Compound & Symmetry & System & Method & Remark & Density of states within about 0.4 eV of the Fermi level [states/eV per atom] \\
\hline
Au2ZnSiO4 & P-3m1 & O-site P (3-fold site), 1 in 16 & DFT-PBE & doubtful & 0.405 \\
Ti3Co3GeSi2 & P31m & - & vdW-DF-C09 & - & 0.727 \\
TiNbGe2 & Amm2 & Ti-site Ag, 25% Ag & DFT-PBE & - & 0.678 \\
Hf2ZrSe3Te3 & P3m1 & - & DFT (r2SCAN) & - & 0.167 \\